## one Nb atom replacing an Ti atom in the topmost plane of the C54-TiSi$_{2}$(131) surface terminated by both Si and Ti, indexed with a < b < c
r2SCAN+rVV10 on rescaled rev-vdW-DF2 geometries results
remark: the same calculation in rev-vdW-DF2 missed its lab check on pure metals
Nb_Ti defect formation energy with chemical potentials from solid Nb and solid Ti: 0.41 eV
impurity segregation energy, E(this site) − E(same site type 4.6 Å deep): 0.45 eV

## Al in place of one W atom in the top plane of the W(100) surface
rev-vdW-DF2 results
remark: this method missed its lab check on pure metals
Al_W defect formation energy with chemical potentials from solid Al and solid W: -1.51 eV
impurity segregation energy, E(this site) − E(same site type 4.6 Å deep): -2.00 eV

## Si-terminated Mo$_{3}$Si(110) with one Mo atom 1.5 Å below the surface replaced by Rh
r2SCAN+rVV10 on rescaled rev-vdW-DF2 geometries results
remark: the same calculation in rev-vdW-DF2 missed its lab check on pure metals
Rh_Mo defect formation energy with chemical potentials from solid Rh and solid Mo: 0.42 eV
impurity segregation energy, E(this site) − E(same site type 4.1 Å deep): -0.21 eV

## Sc-terminated ScSi(010) with one Si atom 2.1 Å below the surface replaced by Pd, lattice parameters c < a < b
r2SCAN+rVV10 on rescaled rev-vdW-DF2 geometries results
remark: the same calculation in rev-vdW-DF2 missed its lab check on pure metals
Pd_Si defect formation energy with chemical potentials from solid Pd and solid Si: 0.31 eV

## substitutional Be on the Ni site in amorphous Ni$_{50}$Ta$_{50}$, arithmetic mean over sites
r2SCAN results
remark: not checked against measurements; a learned potential made the glass; only 2 sites gave a value
substitution energy relative to bulk Be and bulk Ni: 0.09 eV

## iridium incorporated at one Si lattice site 0.5 Å beneath the Si-terminated (112) surface of MoSi$_{2}$ (tetragonal)
r2SCAN+rVV10 on rescaled rev-vdW-DF2 geometries results
remark: the same calculation in rev-vdW-DF2 missed its lab check on pure metals; metastable, as a structure with a displaced host atom lies lower
Ir_Si defect formation energy with chemical potentials from solid Ir and solid Si: 0.49 eV
impurity segregation energy, E(this site) − E(same site type 4.4 Å deep): -2.41 eV

## Si substituted on one Ti lattice site 5.1 Å below the mixed-terminated (Si/Ti) TiSi(210) surface, unit-cell axes b < c < a
RPBE on rescaled rev-vdW-DF2 geometries results
remark: the same calculation in rev-vdW-DF2 missed its lab check on pure metals
Si_Ti defect formation energy with chemical potentials from solid Si and solid Ti: 3.81 eV

## Zn on Ta's site in amorphous Ta75Si25, mean over sites
r2SCAN results
remark: not checked against measurements; a learned potential made the glass
substitution energy relative to bulk Zn and bulk Ta: 0.49 eV

## substitutional Nb on the Ti site in amorphous Ti$_{38}$B$_{25}$N$_{37}$, arithmetic mean over sites
PBEsol on r2SCAN geometries results
remark: not checked against measurements; a learned potential made the glass
substitution energy relative to bulk Nb and bulk Ti: 1.07 eV

## substitutional Be on the Ti site in amorphous Ru$_{50}$Ti$_{50}$, arithmetic mean over sites
RPBE on r2SCAN geometries results
remark: not checked against measurements; a learned potential made the glass; only 1 site gave a value
substitution energy relative to bulk Be and bulk Ti: 0.66 eV

## substitutional Au on the W site in amorphous Ni$_{55}$W$_{45}$, arithmetic mean over sites
RPBE on r2SCAN geometries results
remark: not checked against measurements; a learned potential made the glass; only 1 site gave a value
substitution energy relative to bulk Au and bulk W: 0.78 eV

## substitutional Au on the W site in amorphous W$_{36}$Si$_{14}$N$_{50}$, arithmetic mean over sites
RPBE on r2SCAN geometries results
remark: not checked against measurements; a learned potential made the glass; the glass settled further at some sites
substitution energy relative to bulk Au and bulk W: 1.22 eV

## substitutional Ir at the Co site 0.2 Å below the Al/Co-terminated CoAl(110) surface
RPBE on rescaled rev-vdW-DF2 geometries results
remark: the same calculation in rev-vdW-DF2 missed its lab check on pure metals
incorporation energy of Ir in place of Co with respect to crystalline Ir and ferromagnetic crystalline Co: -1.02 eV
impurity segregation energy, E(this site) − E(same site type 4.1 Å deep): -0.35 eV

## Nb in place of one Ni atom 5.2 Å below the ferromagnetic Ni(100) surface
r2SCAN+rVV10 on rescaled rev-vdW-DF2 geometries results
remark: the same calculation in rev-vdW-DF2 missed its lab check on pure metals
incorporation energy of Nb in place of Ni with respect to crystalline Nb and ferromagnetic crystalline Ni: -0.36 eV

## Pt on Ir's site in amorphous Ir45Ta55, mean over sites
PBEsol on r2SCAN geometries results
remark: not checked against measurements; a learned potential made the glass; only 2 sites gave a value
substitution energy relative to bulk Pt and bulk Ir: -0.11 eV

## one S_N substitutional defect at 2.4 Å depth under the ε-TaN(10$\bar{1}$1) surface with N termination
rev-vdW-DF2 results
remark: this method missed its lab check on pure metals
substitution energy (S taken from gaseous H2S minus H2, N returned to gaseous NH3 minus 3/2 H2): 2.60 eV
impurity segregation energy, E(this site) − E(same site type 4.8 Å deep): -0.18 eV

## Sc replacing one Si atom at a depth of 3.1 Å in Ni-terminated δ-Ni$_{2}$Si(100), axes chosen so that b < a < c
r2SCAN+rVV10 on rescaled rev-vdW-DF2 geometries results
remark: the same calculation in rev-vdW-DF2 missed its lab check on pure metals; the clean slab may be magnetic; run without spin, though it may be magnetic; metastable, as a structure with a displaced host atom lies lower
Sc_Si defect formation energy with chemical potentials from solid Sc and solid Si: 1.03 eV

## Ir_Ni in NiSi(010) (Ni/Si-terminated, site depth 0.1 Å), axes chosen so that b < a < c
rev-vdW-DF2 results
remark: this method missed its lab check on pure metals
incorporation energy of Ir in place of Ni with respect to crystalline Ir and ferromagnetic crystalline Ni: 0.00 eV
impurity segregation energy, E(this site) − E(same site type 5.0 Å deep): 0.28 eV

## Hf substituting for one Si atom in the top layer of Si/Ti-terminated Ti$_{5}$Si$_{3}$(0001)
r2SCAN+rVV10 on rescaled rev-vdW-DF2 geometries results
remark: the same calculation in rev-vdW-DF2 missed its lab check on pure metals; the slab may have a lower magnetic state
Hf_Si defect formation energy with chemical potentials from solid Hf and solid Si: 3.07 eV
impurity segregation energy, E(this site) − E(same site type 5.1 Å deep): -1.01 eV

## Mn_Cu in the outermost atomic layer of Cu(100)
RPBE on rescaled rev-vdW-DF2 geometries results
remark: the same calculation in rev-vdW-DF2 missed its lab check on pure metals
substitutional formation energy referenced to a free Mn atom and solid Cu: -2.87 eV
impurity segregation energy, E(this site) − E(same site type 5.4 Å deep): 0.10 eV

## one Hf atom filling a single Al vacancy in the top atomic layer of the Al-terminated (100) facet of NiAl
BEEF-vdW on rescaled rev-vdW-DF2 geometries results
remark: the same calculation in rev-vdW-DF2 missed its lab check on pure metals; the clean slab may be magnetic
Hf_Al defect formation energy with chemical potentials from solid Hf and solid Al: 0.21 eV

## substitutional B on the Ti site in amorphous Ti$_{42}$Si$_{8}$N$_{50}$, arithmetic mean over sites
r2SCAN results
remark: not checked against measurements; a learned potential made the glass
substitution energy relative to bulk B and bulk Ti: 2.76 eV

## Nb_Co in CoSi(100) (Co/Si-terminated, site depth 0.9 Å)
r2SCAN+rVV10 on rescaled rev-vdW-DF2 geometries results
remark: the same calculation in rev-vdW-DF2 missed its lab check on pure metals; the slab may have a lower magnetic state; the clean slab may be magnetic
incorporation energy of Nb in place of Co with respect to crystalline Nb and ferromagnetic crystalline Co: 0.64 eV

## Pd_Al in IrAl(110) (Al/Ir-terminated, site depth 4.4 Å)
r2SCAN+rVV10 on rescaled rev-vdW-DF2 geometries results
remark: the same calculation in rev-vdW-DF2 missed its lab check on pure metals
Pd_Al defect formation energy with chemical potentials from solid Pd and solid Al: 3.46 eV